Simulation summary

Task: estimate the DFT (PBEsol) result for FeCoPt2Ni4 (space group C222).
Answer: ΔE$_{mix}$ vs. I-4m2 CoPtNi$_{2}$ and I-4m2 FePtNi$_{2}$ 1.485 meV atom⁻¹, isotropic Poisson ratio (VRH) 0.312, polycrystalline longitudinal sound velocity 5.351 km s⁻¹, aggregate shear-wave velocity V$_{S}$ 2.799 km s⁻¹ and Debye temperature from elastic constants 409.4 K